crystal & space group & system & method & result \\
\hline
Ge1 Si1 & P1 & - & PBEsol & cell parameter a 3.932 Å; cell length b 6.803 Å; unit-cell parameter c 10.39 Å \\
C1 N2 Ti3 & P2$_{1}$/m & B-on-N substitution (site 1 of 2), 25% B doping & LDA & cell parameter a 5.200 Å; cell length b 2.996 Å; unit-cell parameter c 7.372 Å; average bond length at the dopant site (6 nearest neighbors) 2.153 Å; change in cell volume per atom 2.890 % \\
Ag5 Au1 & P-3m1 & - & PBEsol & cell parameter a 2.874 Å; unit-cell parameter c 14.01 Å \\
Ag1 As2 Ca1 Co1 & I-4m2 & - & PBE & cell parameter a 4.182 Å; unit-cell parameter c 10.94 Å \\